{"formula": "a Si vacancy with added 3 H near the interface of SiO2 on Si0.75Ge0.25(001) strained to Si", "case": "3.5 Å into the Si0.75Ge0.25 from interface 1", "xc": "DFT-HSE06", "remark": "one site in one model; one charge is only metastable; this method missed its lab check", "+1/0 trap level above the Si0.75Ge0.25 valence band edge [eV]": -0.20}
{"formula": "C on Si's site with added H near the interface of pseudomorphic Si0.75Ge0.25 on Si(001)", "case": "3.4 Å into the Si0.75Ge0.25 from interface 1", "xc": "TASK", "remark": "one site in one model; the same calculation in HSE06 missed its lab check", "0/-1 trap level above the Si0.75Ge0.25 valence band edge [eV]": 0.64}
{"formula": "a regular Hf atom (as a self-trapping site) near the interface of HfO2/SiO2 on Si0.75Ge0.25(001) strained to Si", "case": "0.7 Å into the amorphous SiO2 from interface 2, the first interface of SiO2 with HfO2, at a site bonded to 5 O", "xc": "DFT-HSE06", "remark": "one site in one model; one charge is only metastable; this method missed its lab check", "0/-1 trap level above the Si0.75Ge0.25 valence band edge [eV]": 1.43, "thermodynamic transition level (0/-1), energy below the conduction band edge of Si0.75Ge0.25 [eV]": -0.52, "Et − Ev (0/-1), a-SiO2 [eV]": 5.24, "CTL (0/-1) depth below the a-SiO2 CBM [eV]": 2.23, "Et − Ev (0/-1), a-HfO2 [eV]": 4.88, "CTL (0/-1) depth below the a-HfO2 CBM [eV]": 0.67}